Calculated properties

| crystal | space group | case | theory | result |
|---|---|---|---|---|
| alpha-tantalum | - | +1.12% shear strain between [001] and [110] | vdW-DF2 | N(E) within ~0.2 eV of EF 1.478 states/eV per atom; Fermi velocity averaged over the Fermi surface 5.522 10⁵ m/s; strain energy per atom 0.408 meV per atom; τ_shear 0.639 GPa |
| Al5 Co1 Ta1 | P4/mmm | - | BEEF-vdW | formation energy from the elements -0.29 eV atom⁻¹ |